Task: estimate the HSE06 on r²SCAN geometries result for a Zn atom (bonded to 4 O at 1.94 to 1.97 Å) in amorphous InGaZnO4 (cooled at 3 K/ps) (defect-free, quenched sample 2) (remark: such values missed their lab check; a learned potential made the glass).
Answer: ⁶⁷Zn NMR quadrupolar coupling parameter C_Q -13.5 MHz